Within r2SCAN, Cs2Mn4SnTe3 (space group Amm2) is found to have a density of 5.01 g/cm³, an energy above competing phases of 80 meV/atom and a cohesive energy of 3.09 eV/atom.

cubic FeCsO₂ was studied in r2SCAN+rVV10, where its density equals 4.86 g/cm³ and its cohesive energy equals 4.66 eV/atom.

InAuYb (space group P6̄2m) was studied in PBE, where its density equals 11.28 g/cm³, its energy above competing phases equals -42 meV/atom, its cohesive energy equals 3.04 eV/atom and its states at Fermi level equals 0.98 per eV per atom.

Mo₂FeO₇ (space group P6₃/m) was studied in r2SCAN+U, where its density equals 3.12 g/cm³.

Sn3WO6 (space group R3m) was studied in r2SCAN, where its density equals 5.80 g/cm³, its energy above competing phases equals 138 meV/atom and its cohesive energy equals 5.12 eV/atom.

Within r2SCAN, Tm2Pd2In (space group P4/mbm) is found to have a density of 10.50 g/cm³, an energy above competing phases of -20 meV/atom and a states at Fermi level of 0.42 per eV per atom.

Experiment gives PbS (Fm-3m) a cohesive energy of 574.2 kJ/mol, or 2.976 eV per atom (standard enthalpy of atomisation at 298 K). Experiment gives PbS (rock salt, Fm-3m) a density of 7.6 g/cm³ (300 K). lead monosulfide (PbS) (space group P2₁/m) was studied in PBE, where its density equals 3.77 g/cm³, its energy above competing phases equals 133 meV/atom and its cohesive energy equals 3.42 eV/atom.

RbGaF3 (space group Fm-3m) was studied in r2SCAN, where its density equals 4.22 g/cm³ and its cohesive energy equals 3.99 eV/atom.

KSiO₄B (space group P321) was studied in r2SCAN, where its density equals 2.25 g/cm³, its energy above competing phases equals 111 meV/atom and its cohesive energy equals 5.93 eV/atom.

AcKTe₂ (space group Fm3̄m) was studied in r2SCAN+rVV10, where its density equals 6.39 g/cm³, its energy above competing phases equals 161 meV/atom and its cohesive energy equals 4.04 eV/atom.

Within r2SCAN, NaFeSe2 (space group Pmc21) is found to have a density of 3.67 g/cm³ and a cohesive energy of 3.44 eV/atom.

Within r2SCAN, Sc₂BiGdO₆ (space group P2₁/m) is found to have a density of 7.17 g/cm³, an energy above competing phases of 33 meV/atom and a cohesive energy of 6.31 eV/atom.

cubic perovskite RbPbCl3 (space group Pm-3m) was studied in r2SCAN+rVV10, where its density equals 3.75 g/cm³, its energy above competing phases equals 87 meV/atom and its cohesive energy equals 3.30 eV/atom.

Within PBE, Ni₄Zr₃Sb₄ (space group I4̄2m) is found to have a density of 7.34 g/cm³, an energy above competing phases of -43 meV/atom and a cohesive energy of 5.06 eV/atom.

Within r2SCAN, calcium tellurite (CaTeO₃) (space group P2₁) is found to have a density of 4.17 g/cm³, an energy above competing phases of 16 meV/atom and a cohesive energy of 4.69 eV/atom.

Mg₂LaLi (space group Fm3̄m) (no spin) was studied in r2SCAN, where its density equals 3.03 g/cm³, its cohesive energy equals 2.26 eV/atom and its states at Fermi level equals 0.44 per eV per atom.